Simulation summary

formula	symmetry	system	theory	surface energy [J/m²]
Li6TaNbTe8(100) surface	No. 115	-	r2SCAN	0.23
ZnBeO2(120) surface	No. 33	-	r2SCAN+rVV10	1.50
MnZr2Se4(100) surface	No. 12	-	r2SCAN	0.52
YTa2N4	Cmcm	(130) surface	r2SCAN	1.44